Formula & Symmetry & Functional & Result \\
\hline
Mg3Co2Ge3 & Cmcm & r²SCAN & crystal density 5.32 g/cm^3; energy above the lowest-energy combination of other phases 60 meV per atom; E_coh 3.46 eV atom⁻¹; DOS at E_F 0.42 per eV per atom \\
RhReAs2Te2 & Pc & HSE06 & theoretical E_g 0.62 eV \\